Ti2VNi3 [R-3m], uniaxial [1-100] strain of -1% by LDA → density of states within about 0.2 eV of the Fermi level 1.356 states/eV per atom
Sc2Pt8P [P4/mmm] by OFR2 → energy of formation -0.9 eV per atom
Mg2CuAlTe4 [I-42m] by r²SCAN → volume 30 Å³ per atom
La2Cu2S5 [P42/m] by HSE → volume 22 Å³ per atom
AgScInAl [Pmmm] by AM05 → density of states within about 0.2 eV of the Fermi level 0.530 states/eV per atom, mean Fermi velocity 6.105 10⁵ m/s
ScOs2Ge2 [I4/mmm] by MACE-MPA-0 (machine-learned potential) → elastic constant C44 21.20 GPa, Poisson's ratio (Hill average) 0.394, longitudinal speed of sound in a polycrystal 4.326 km/s, transverse speed of sound in a polycrystal 1.808 km/s, elastic Debye temperature 235.1 K
Nb3PbC [Cmcm] by PET-OMat-S (machine-learned potential) (remark: without LO-TO splitting) → top optical phonon 655 cm⁻¹
Nb8Ti3AlMo4 [Pm-3m] by GGA-PBEsol → density of states within about 0.4 eV of the Fermi level 1.112 states/eV per atom